Task: estimate the DD-RSH-CAM result for a C interstitial in 2H-MoSe2 (P6_3/mmc, #194).
Answer: nearest-neighbour C–Se distance, charge state 0 1.81 Å, nearest-neighbour C–Se distance, charge state -1 1.83 Å and nearest-neighbour C–Se distance, charge state -2 1.85 Å